At the rev-vdW-DF2 level, the band of the Zn-C stretch of CH2 bonded to C and Zn (mixed with the Ga-O stretch of O bonded to Ga, In and Zn; one mode per cell) at the reacting site after the step O-H* + ZnEt2 → O-ZnEt* + C2H6 on amorphous InGaZnO₄ with 6.9 OH/nm² (1.2 nm² cell) (remark: one small patch, and a learned potential made the glass; the product may have lower forms) shows an average interatomic distance in the bonds that stretch of 1.940 Å.
At the binary-encounter-Bethe (BEB) theory on G0W0 levels//ωB97X-D3(BJ) level, gaseous BrF (name: bromine monofluoride) (remark: this method missed its lab check) shows a maximum total EI cross section of 4.94 Å².
According to r2SCAN, the Ru-Cl pair (Ru on Mo's site and Cl on Mo's site) in Mo in Im-3m (108-site supercell, 4.76 Å apart, on lattice sites 4.46 Å apart, sharing no host neighbours) (remark: this method missed its lab check on indium's pairs in Cu and Ag) has an Eb (positive if bound) of 0.042 eV.
According to rev-vdW-DF2//r2SCAN+rVV10, the etch step (*O)2Si(OH)2 + HF(g) + HF(g) → (*O)2SiF(OH) + HF(g) + H2O(g) (HF replacing OH, with a second HF as the proton's relay) on hydroxylated low-quartz SiO₂(0001) with 9.7 geminal Si-OH per nm² (1.44 nm² cell) (remark: r2SCAN+rVV10 missed its lab check on barriers) has an Ea from the adsorbed state of 0.86 eV.
At the r2SCAN-D4//ωB97X-D3(BJ) level, the gas-phase ion-pair formation e⁻ + ZrH(vinyl)3 → Zr(vinyl)3⁺ (rearranged) + H⁻ + e⁻ (remark: not checked against measurements) shows a thermochemical threshold at 0 K of 7.76 eV.
At the LAK with a full core hole on r2SCAN geometries level, an O atom (neighbours Ga at 1.82 Å (which has 4 O), Zn at 1.99 Å (4 O), In at 2.10 Å (5 O); 2.57 Å from the defect) at an O vacancy (charge +2; the missing O was bonded to 2 In and 1 Ga; nearest metals In at 1.4 Å, In at 2.5 Å, Zn at 2.9 Å, Ga at 3.0 Å and Zn at 3.3 Å) in amorphous In-Ga-Zn oxide (In:Ga:Zn = 5:1:3) (1 eV broadening, energy scale calibrated to ZnO's measured peak) (remark: such values missed their lab check; a learned potential made the glass; includes a lasting rearrangement of the glass) shows an O K-edge onset energy (σ = 0.25 Mb) of 531.58 eV, a center of mass of the O K-edge XAS spectrum between 528 and 548 eV of 538.51 eV, an oxygen K-edge absorption peak energy (1st of 4 peaks) of 534.2 eV, an absorption peak position E_peak at the O K edge (peak 2 of 4) of 537.5 eV, an oxygen K-edge NEXAFS peak position (3rd peak out of 4) of 541.2 eV and an O K-edge XANES peak energy (peak 4 of 4) of 546.9 eV.
At the r2SCAN-D4/SMD//B3LYP-D4 level, the aqueous oxidation of the Si-As bond of SiH2(OH)-AsH2 (a cluster model of arsenic-doped silicon) by H2O2 with HCl (3 further explicit waters, etchant at 1 mol/L, its parts already together, multistep oxidation) (remark: this method missed its lab check) shows a largest free energy barrier at 25 °C measured from the reactants or any preceding minimum of 52.6 kJ mol⁻¹ and a per-bond log10 TST rate (rate in s⁻¹) for 1 M preassociated etchant at T = 25 °C of 3.6.
According to r2SCAN, a Ga atom (bonded to 4 O; 3.54 Å from the defect) at an O vacancy holding two H (charge 0; as two H on metals; the missing O was bonded to 3 Ga; nearest metals Ga at 1.7 Å, Ga at 1.9 Å, Ga at 2.3 Å, Ga at 3.3 Å and Ga at 3.4 Å) in amorphous GaZnO_x (Ga/Zn = 5/1) (remark: not checked against measurements; a learned potential made the glass; with the core hole its sign may differ) has an initial-state Ga 1s core-level shift (CLS) from the mean Ga binding energy in the defect-free film of -0.10 eV and a change in the atom's initial-state Ga 1s binding energy on introducing the defect of -0.17 eV.